Calculations on a neutral Se vacancy (site 4 of 7) in Sn2Pt3S3Se7 in P3m1 (45-atom cell, from the pure elements) with rVV10 yield a formation energy E_f of 1.85 eV.

Calculations on the Pt2Rh5 (001) surface in I4/mmm (13.4 Å thick) with r2SCAN+SOC yield an electron work function of 5.56 eV.

Calculations on AlBaGaO7Sb2 in R3 with LDA (remark: doubtful: it includes the strain energy of another functional's geometry) yield a formation energy referenced to the R32 phases of BaSb2Al2O7 and BaSb2Ga2O7 of 0.294 meV atom⁻¹.

With HSE12s, we obtain for the BiCsMg (100) surface in P4/nmm (12.5 Å thick) a computed E_g^dir of 0.986 eV.

Calculations on the Ge6Mn6Y (10-11) surface in P6/mmm (3.9 Å thick) with PBEsol yield an electron work function of 4.62 eV.

With TM, we obtain for CrHfN4VZr in Pmm2 a volume per atom of 10.4 Å3/atom.

With HISS, we obtain for the F6SrZn2 (010) surface in C2/m (4.0 Å thick) (remark: doubtful: it includes the strain energy of another functional's geometry) a surface energy γ of 0.41 J/m2.

With MACE-MPA-0 (machine-learned potential), we obtain for Ca4Co3NiO4 in Fmmm a v_t (polycrystal) of 2.967 km s⁻¹ and a Debye temperature Θ_D from the average sound velocity of 393.5 K.

With TM, we obtain for Ru15Si16Zn in Fm-3m a DOS near E_F (about ±0.4 eV) of 0.217 states/eV per atom.

With PBEsol, we obtain for a Ga-for-Al substitution (GaAl) in a sheet of AlAsSSi (sublattice concentration 1/12) (remark: doubtful) an E_vac − E_CBM of 3.95 eV.

Calculations on the (001) surface of ZnMoO4 in P2/c (4.9 Å film) with HSEsol (remark: doubtful: it includes the strain energy of another functional's geometry) yield a surface energy γ of 0.49 J/m2.

With r2SCAN+D4, we obtain for an atomically thin sheet of ClH2La in R-3m (2-layer) a m_e* of 1.70 m0.